monoclinic Al2TiCl8 [P21/c, #14]; r2SCAN+U+rVV10; bulk modulus B_0: 12 GPa
rhombohedral Rb4LiPa3Te8 [R-3m, #166]; r2SCAN+rVV10; current spin polarisation P: 100 %
trigonal Ba2YMn2F11 [P32, #145]; r2SCAN+U; conduction-band effective mass: 0.61 m0
Sc3Ru3As2P [P-62m]; DFT-r2SCAN; spectral reflectance R(λ) at 450 nm: 47 %; spectral reflectance R(λ) at 550 nm: 46 %; spectral reflectance R(λ) at 633 nm: 47 %; spectral reflectance R(λ) at 650 nm: 47 %
tetragonal PdCu4Au5 [P4/mmm, #123]; DFT-r2SCAN; bulk modulus B_0: 160 GPa
Rb3UO4 [Cmmm]; r2SCAN+U; E_f: -2.49 eV per atom
orthorhombic CeTcSi [Pnma, #62]; DFT-r2SCAN; spectral reflectance R(λ) at 450 nm: 52 %; spectral reflectance R(λ) at 550 nm: 55 %; spectral reflectance R(λ) at 633 nm: 56 %; spectral reflectance R(λ) at 650 nm: 57 %
rhombohedral CrV3(PO4)6 [R3, #146]; r2SCAN+U; average QTAIM charge of Cr: 2.06 e; average QTAIM charge of V: 2.51 e; average QTAIM charge of P: 3.91 e; average QTAIM charge of O: -1.38 e